Within r2SCAN+rVV10, Mg5Se3S2 (Cmc21) is found to have a V/N of 24.6 A^3/atom.
Within PBEsol, Ti₅Mn₄ (P3̄1m) is found to have a V/N of 13.1 A^3/atom.
Within r2SCAN+rVV10, Sc₂Si₅Sb₃ (P2₁/m) is found to have a formation energy of -0.39 eV atom⁻¹.
Within HSE06, SrHgSb₂O₇ (Imma) is found to have a formation energy of -1.62 eV atom⁻¹.
Within r2SCAN+rVV10, BF3·HF (P-1) is found to have a total magnetic moment per atom of 0.00 μB per atom.
SrCr₂O₄ (Pnma) was studied in r2SCAN+U, where its calculated lowest direct bandgap equals 2.50 eV.
KCaFeRu3P4 (Pmm2) was studied in r2SCAN, where its rigidity modulus equals 47 GPa and its modulus of elasticity in tension equals 117 GPa.
Within r2SCAN, NaTaNb₂N₄(201) (Pmma) is found to have an E_surf of 1.79 J/m^2.